{"compound": "monoclinic Mg3Ta2NbN6", "space_group": "C2/m", "method": "rev-vdW-DF2", "remark": "doubtful: it includes the strain energy of another functional's geometry", "energy relative to the composition-weighted average of MgTaN2 and MgNbN2 in their R-3m forms [meV per atom]": -6.233}